aqueous conversion of H3PO4 and GeH(OH)(SiH3)2 into H2O and P(O)(OH)2(OGeH(SiH3)2), undissociated solutes at 1 mol L⁻¹ in pure water, no explicit solvent molecules | LC-ωPBE-D3(BJ)/SMD//B3LYP-D4 (remark: checked against only a few measurements) | reaction Gibbs energy ΔrG at 25 °C: -18.1 kJ/mol
reaction of CH3C(O)OOH with GeH(GeH3)(SiH3)2 in water to give CH3COOH and Ge(OH)(GeH3)(SiH3)2, undissociated solutes at 1 mol L⁻¹ in pure water, no explicit solvent molecules | ωB97M-V/C-PCM//B3LYP-D4 (remark: checked against only a few measurements) | reaction Gibbs energy ΔrG at 25 °C: -338.3 kJ/mol
solution-phase reaction H2O2 + Si(OH)3(Si(GeH3)(SiH3)2) → H2O + Si(OH)3(OSi(GeH3)(SiH3)2) (solvent: water), undissociated solutes at 1 mol L⁻¹ in pure water, no explicit solvent molecules | ωB97M-V/C-PCM//B3LYP-D4 (remark: checked against only a few measurements) | reaction Gibbs energy ΔrG at 25 °C: -511.8 kJ/mol
the aqueous reaction HF + H12OSi6 (SMILES O[SiH]1[SiH2][SiH2][SiH2][SiH2][SiH2]1) → SiHF(OH)(SiH2SiH2SiH2SiH2SiH3), undissociated molecules at 1 mol/L in pure water, no explicit solvent | r2SCAN-D4/SMD//B3LYP-D4 (remark: checked against only a few measurements; the continuum hydrates HF too weakly) | reaction Gibbs energy ΔrG at 25 °C: -106.6 kJ/mol